Simulation summary

Formula & Space group & Case & Theory & Remark & Result \\
\hline
2H-WSe2 & P63/mmc & interstitial Na, with the pure elements as reservoirs & r2SCAN+rVV10 with HSE06 band edges & a lower state may be missing; not checked against measurements & midgap formation energy -0.03 eV; equilibrium charge state for a mid-gap Fermi level 1 e \\
gaseous Zn(SiMe3) & - & name: (trimethylsilyl)zinc & r2SCAN-D4//ωB97X-D3(BJ) & not checked against measurements & vertical ionisation energy (VIE) 6.37 eV; IP_ad 6.05 eV; vertical first electron affinity 0.46 eV; adiabatic electron affinity E$_{ea}$ 0.73 eV; vertical photodetachment energy of the anion 0.96 eV \\
amorphous Si$_{3}$N$_{4}$ surface with 4.3 F/nm² and 4.3 NH/nm² & - & etch step (*N)SiF3 + H(g) → *N• + SiHF3(g) (H• breaking the last Si-N back bond, from the Si side; once the site has reacted with 2 HF), at a site with one Si that starts bonded to F at 1.57, F at 1.58, F at 1.58 and N at 1.67 Å, whose 1.67 Å bond breaks, 1.16 nm² cell & r2SCAN+rVV10 & one patch of a glass that a learned potential made; one site of one small amorphous model; the surface is metastable, as it has a lower form & ZPE correction to E$_{ads}$ (before reaction) 0.02 eV \\
bare Cu(111) substrate & - & ordered monolayer of the phosphonic acid C11H26NO3P (R-PO(OH)2 → RPO3H* + ½ H2, R = 11-aminoundecyl), 3.64 molecules/nm², 1 per cell & optB88-vdW on rev-vdW-DF2 geometries & not checked against measurements & per-molecule reaction energy ΔE$_{r}$ (from the uncoated surface and gaseous reactant, ΔE$_{r}$ < 0 favorable) -2.75 eV \\
amorphous InGaZnO4 & - & O atom (neighbours Ga at 1.95 Å (which has 4 O), In at 2.12 Å (4 O), In at 2.18 Å (5 O), In at 2.41 Å (4 O); 2.93 Å from the defect) at an O vacancy (charge +1; the missing O was bonded to 2 In and 1 Ga; nearest metals In at 2.1 Å, In at 2.2 Å, Ga at 3.0 Å, In at 3.2 Å and Ga at 3.5 Å) & HSE06 on r2SCAN geometries & a learned potential made the glass; it may ionize in a larger cell; this form is never the stable one in HSE06 & s-orbital spin population in the atom's PAW sphere 0.017 electrons; p-orbital spin population in the atom's PAW sphere 0.069 electrons \\
Al(CH3CH(CH2)CH3)2(dmap) adsorbed on Al-terminated θ-CuAl2(001) & - & dmap: 1-dimethylamino-2-propoxide & rev-vdW-DF2 & this method missed its lab check on binding energies & Gibbs free energy change on adsorption (harmonic) at 200 °C and 10 Pa -0.24 eV; Gibbs free energy change on adsorption (harmonic) at 300 °C and 10 Pa 0.07 eV; Gibbs free energy change on adsorption (harmonic) at 400 °C and 10 Pa 0.37 eV \\
(22$\bar{4}$1)/(22$\bar{4}$1) symmetric tilt interface with common [1$\bar{1}$00] axis between two grains of hcp Os & - & - & GGA-PBEsol & not checked against measurements & W$_{sep}$ 6.69 J/m2 \\
perovskite BaTiO3 with 1 Mg for Ti and 2 Ta for Ti in 8 formula units & - & lowest arrangement found, stress-free, space group Cm & r2SCAN+rVV10 & not checked against measurements & O contribution to the valence band maximum 0.98; CBM Ti fraction 0.76; CBM Ta fraction 0.14; CBM O fraction 0.08 \\
a-Al$_{2}$O$_{3}$ (7.2 OH/nm²) & - & reaction O-[C4H12NSi]* + HfCl4 → O-HfCl3* + [C4H12NSi]Cl at a full inhibitor layer of bis(dimethylamino)dimethylsilane (bound by SiMe2(NMe2)2 + H* → SiC4H12N* + C2H7N; 1.8 per nm²), 1.11 nm² slab cell, gas phase at 10 Pa & transition-state theory on HSE06-D3(BJ)//r2SCAN+rVV10 & not checked against measurements; an unconfirmed saddle; one patch of a glass that a learned potential made; the slab has a lower form; with estimated vibrations & log10 of the first-order rate constant for reaction of the adsorbed species, in s⁻¹, at 250 °C -8.0 \\
IrSn$_{2}$ & Fm$\bar{3}$m, #225 & - & RPBE + Boltzmann transport with electron-phonon scattering & the same calculation in r2SCAN missed its lab check & intrinsic (phonon-limited) resistivity ρ at 295 K 18.5 uOhm cm; electron mean free path λ at 295 K, from the ρλ product and the phonon-limited resistivity 6.48 nm \\
Ru(Me-amd)2(CO)2 adsorbed on Ru(0001) precovered with 12.6 Si per nm² & - & 1.59 nm² cell, Me-amd: N,N'-dimethylacetamidinate & optB88-vdW//rev-vdW-DF2 & the same calculation in rev-vdW-DF2 missed its lab check on clean surfaces; the surface itself rearranges; an adsorbed state may be short-lived; the layer has a lower arrangement that the search missed; the search may have missed a lower arrangement of the layer; it binds differently on the clean surface & adsorption energy relative to that on the clean surface (positive = destabilized) 2.37 eV \\
Hf-doped ZnO (P63mc, 6.25% of Zn sites substituted, 2.6×10²¹ cm⁻³) & - & periodic charge-neutral doping, pristine r2SCAN lattice constants & r²SCAN & the same calculation in HSE06 missed its lab check & change in optical m* on switching on spin-orbit coupling for the pristine host in the rigid-band approximation (RBA) at the same n-type carrier density 0.0 % \\